Computed values

* Hf₂SnS₄Te₂ in P3m1: r2SCAN-L DOS within ~0.2 eV of E_F 0.194 states/eV per atom
* Mo4Ir2PtAg in Pmm2, +2.25% biaxial strain in the (001) plane, other dimensions held: r2SCAN-L DOS within ~0.2 eV of E_F 0.621 states/eV per atom
* NbW₂Ge₂Si₄ in Fmm2, -2.25% [010] uniaxial strain, lateral dimensions fixed: DFT (PBEsol) DOS within ~0.2 eV of E_F 0.281 states/eV per atom, energy relative to the unstrained structure 11.05 meV/atom, σ (uniaxial, tension positive) -11.51 GPa
* HfCu₄Zn in F-43m, -1.5% [110] uniaxial strain, lateral dimensions fixed: DFT (PBEsol) DOS within ~0.2 eV of E_F 0.193 states/eV per atom, energy relative to the unstrained structure 2.652 meV/atom, σ (uniaxial, tension positive) -4.165 GPa
* In4Pb in P-3m1: TM DOS within ~0.2 eV of E_F 0.450 states/eV per atom
* Ni₅Sn₂ in P4/mmm, lattice parameters set to Pt₅Sn₂ values: WC DOS within ~0.2 eV of E_F 0.668 states/eV per atom
* Ti₂WHf₃ in P4/mmm: DFT-LDA DOS within ~0.2 eV of E_F 1.903 states/eV per atom
* CrMn₃Ni₂ in Amm2, biaxial ε_∥ = +2.4%, (001) plane: DFT-LDA DOS within ~0.2 eV of E_F 1.410 states/eV per atom